Simulation summary

cubic diindium trioxide, silicon at an interstitial site, charge state +4, free-carrier scattering neglected by PBEsol (partly with r²SCAN force constants) + T-matrix and Boltzmann transport (remark: the same calculation in r2SCAN missed its lab check on dopants that give free carriers; the defect's scattering is probably a little low; rough, as it's largely extrapolated to long waves) => phononic thermal conductivity at 300 K with 1 × 10²¹ defects per cubic centimetre 3.93 W/(m K)
IGZO (No. 160), vacancy on In's site, modeled as ordered, q = -3 defects at 1E20/cm³, no phonon scattering by electrons or holes by HSE06 (partly with r²SCAN force constants) + T-matrix and Boltzmann transport (remark: the same calculation in r2SCAN missed its lab check on dopants that give free carriers; the defect's scattering is probably a little low; the real, disordered material conducts heat much less well; a lower structure may have been missed; this charge state may not be the stable one) => lattice contribution to the thermal conductivity in the c direction at 300 K 13.6 W/(m K)
wurtzite gallium mononitride (No. 186), phosphorus at an interstitial site, defect conc. 1E20/cm³, zero charge, 1 unpaired e⁻, directional avg. by PBEsol (partly with r²SCAN force constants) + T-matrix and Boltzmann transport (remark: the same calculation in r2SCAN missed its lab check; leaves out scattering by the defect's spin or reorientation; from a small supercell, whose images affect the defect strongly) => phonon thermal conductivity at 300 K including only the defect's force-constant perturbation and not its mass 98.5 W/(m K)
rutile tin(IV) oxide, copper at an interstitial site, q = +2, S = 1/2, no electron-phonon scattering, defect density 1e20 cm⁻³, orientational average by PBEsol (partly with r²SCAN force constants) + T-matrix and Boltzmann transport (remark: the same calculation in r2SCAN missed its lab check on dopants that give free carriers; the defect's scattering is probably a little low; leaves out scattering by the defect's spin or reorientation) => phonon thermal conductivity at 300 K including only the defect's force-constant perturbation and not its mass 24.7 W/(m K)